DFT results

1. Ga3S4 (space group I41/amd), neutral S vacancy, 28-atom cell, S-rich: DFT (PBEsol) E_form 1.60 eV
2. ScBi2SbTe6 (space group Pm), sheet, 2 layers: HISS calculated bandgap energy 1.02 eV
3. Au3Ag4 (space group Immm), (010) surface, 6.1 Å film: hybrid DFT (HSE06) (remark: doubtful) density of electronic states g(E) within roughly 0.2 eV on either side of the Fermi level 0.308 states/eV per atom
4. Ge3Si11C2 (space group P1), neutral Si vacancy (site 9 of 11), 32-atom cell, from the pure elements: MS-PBEl (remark: doubtful: it includes the strain energy of another functional's geometry) E_form 1.68 eV
5. In₄NP₃ (space group Pmm2), neutral phosphorus antisite on the nitrogen site, 32-atom cell, chemical potentials of the pure elements: N12 (remark: doubtful: it includes the strain energy of another functional's geometry) E_form -1.47 eV
6. SnPb₂Si₃C₄Ge₂ (space group P1): DFT (r2SCAN) enthalpy of formation 0.61 eV atom⁻¹
7. Ba2WAlO6 (space group I4/mmm), neutral Ba vacancy, 30-atom cell: DFT (PBEsol) density of electronic states g(E) within roughly 0.4 eV on either side of the Fermi level 0.317 states/eV per atom
8. SrMg2Zn2O5 (space group C2/m): DFT-LDA (remark: doubtful: it includes the strain energy of another functional's geometry) enthalpy of formation -2.52 eV atom⁻¹
9. HgZn3S3Te (space group Cm): DFT (r2SCAN) calculated widest gap in the density of states around EF 0.433 eV, calculated electronic gap between occupied and empty levels 0.433 eV
10. Rh₃In (space group Pmmn), (100) facet, 9.0 Å slab: r²SCAN+SOC (remark: doubtful: it includes the strain energy of another functional's geometry) surface energy 1.57 J/m²
11. Ba3LaO4 (space group I4/mmm), (100) surface, 13.4 Å film: SevenNet-l3i5 (machine-learned potential) surface energy 0.02 J/m²
12. Ti₂SnN (space group P6₃/mmc), (11-20) facet, 4.7 Å slab: DFT (PBEsol) surface energy 1.81 J/m²
13. NiO₂F (space group C222₁): DFT (PBEsol) bulk modulus B 100 GPa
14. Ga₄AlPSb₄ (space group R3m), (11-20) facet, 8.5 Å slab: hybrid DFT (HSE06) E_vac − E_CBM 3.80 eV
15. IrI₃ (space group C2/m): r²SCAN+rVV10 (remark: doubtful) effective mass of electrons 1.32 m_e
16. MgY₂ScC (space group P4/mmm), neutral magnesium antisite on the yttrium site, 40-atom cell, chemical potentials of the pure elements: PET-OMAD-S (machine-learned potential) E_form 0.98 eV
17. CrNi₃Te₄ (space group P-43m), neutral tellurium vacancy, 32-site supercell: DFT (PBEsol) average outward breathing displacement of the defect's nearest neighbours -0.470 Å, maximum host-atom displacement 0.702 Å
18. Zr5Ti3Cd4Au4 (space group Pm): BEEF-vdW density of electronic states g(E) within roughly 0.4 eV on either side of the Fermi level 0.764 states/eV per atom
19. HfCu₂Si₂ (space group I4/mmm): PET-MAD-S 1.6 (machine-learned potential) bulk modulus B 152 GPa
20. Fe₂Co₃, (0001)-oriented slab, ~8 Å slab cut parallel to {111} of the cubic parent structure, with Mn occupying the outermost Co sites: WC net magnetic moment μ 2.43 μ_B/atom
21. Na₂CdSTe (space group P3m1), substitutional aluminum impurity at the cadmium site, 1 of 9 replaced: r²SCAN+D4 calculated widest gap in the density of states around EF 1.906 eV, calculated electronic gap between occupied and empty levels 0.000 eV
22. BeZnS2 (space group Pna21), (100) surface, 12.4 Å film: SCAN+rVV10 VBM depth below vacuum 6.48 eV
23. Ag5Cu (space group Amm2), (010) surface, 7.0 Å film: DFT (PBEsol) density of electronic states g(E) within roughly 0.2 eV on either side of the Fermi level 0.315 states/eV per atom
24. SrRuPF (space group P4/nmm), (100) facet, 4.0 Å slab: DFT (r2SCAN) E_vac − E_CBM 3.85 eV
25. FePd₂Cu (space group P4/mmm), (110) facet, 5.8 Å slab: DFT (r2SCAN) density of electronic states g(E) within roughly 0.2 eV on either side of the Fermi level 0.570 states/eV per atom, maximum local spin moment 3.469 Bohr magnetons
26. beta-Nb₂C, substitutional scandium impurity at the niobium site, 1 of 18 replaced: DFT (PBEsol) density of electronic states g(E) within roughly 0.4 eV on either side of the Fermi level 0.548 states/eV per atom
27. HgZnSeTe (space group Pm): hybrid DFT (HSE06) calculated widest gap in the density of states around EF 0.691 eV, calculated electronic gap between occupied and empty levels 0.691 eV
28. Ti₂WNi (space group Fm-3m), substitutional hafnium impurity at the titanium site, 1 of 16 replaced: HISS density of electronic states g(E) within roughly 0.4 eV on either side of the Fermi level 0.371 states/eV per atom
29. ordered PtIn₀.₅Ga₁.₅ (space group Pn-3m): DFT (r2SCAN) (remark: doubtful) density of electronic states g(E) within roughly 0.4 eV on either side of the Fermi level 0.331 states/eV per atom
30. MnAl (space group Pm-3m), (110) facet, 18.5 Å slab: r²SCAN+rVV10 electron work function 4.50 eV
31. CaPS₃ (space group R-3), ultrathin sheet, 3-layer stack: HSE06+D3 VBM depth below vacuum 7.52 eV
32. AuCuIn₄ (space group P4/mmm), (101) facet, 7.4 Å slab: WC electron work function 3.89 eV